DFT results

beta-tellurium trioxide, (21-31) slab by r2SCAN → ionization potential 6.3 eV
B2O6PRb (I-42d) by r2SCAN → density ρ 3.45 g/cm³, decomposition energy (negative if stable) 10 meV per atom, E_coh per atom 5.87 eV atom⁻¹
CuFe2InSe4 (I-42m), (112) slab by r2SCAN → γ_surf 0.4 J/m^2
O31Ti16 (Cm) by r2SCAN+U → density ρ 4.12 g/cm³, decomposition energy (negative if stable) 46 meV per atom
Al3BiIn2Sb4 (R3m), wavelength: 940, thickness: 800, diameter: 10, bias: 2.8, gap: HSE06, bands: hse06 by AMSET (on HSE06's bands) → photodiode electron mobility μ_n 2689.6 cm² V⁻¹ s⁻¹, hole mobility in the photodiode 1119.6 cm² V⁻¹ s⁻¹
AsNaS4Sr2Y2 (C2/m), carriers: holes by HSE06 → hole mass m_h along the lowest-mass direction with the HSE06 hybrid functional 0.29 m₀, m_h* in the heaviest direction (HSE06) 2.39 m₀, assured HSE06 hole DOS effective mass 0.93 m₀, N_v*K* for holes (HSE06) 1.6, assured N_v*K* for holes (HSE06) 1.6, minimum vertical separation between the two highest valence bands near the VBM (HSE06) 0.88 eV
BaO24Sn3Sr4Ti8 (Pmm2) by r2SCAN → cell volume per atom 13 Å³ per atom
PtRhSi (F-43m) by r2SCAN → net magnetization 0.0 μB/atom